First-principles data

We ran r²SCAN with a full core hole on the mean spectrum of 8 random O atoms in amorphous InGaZnO4 generated with a cooling rate of 3 K/ps (defect-free, melt-quenched sample 4, broadened by 1 eV, energy scale aligned to the experimental peak of ZnO) (remark: not checked against measurements; a learned potential made the glass) and found that its O K-edge XANES peak cross-section (only peak) is 0.99 Mb.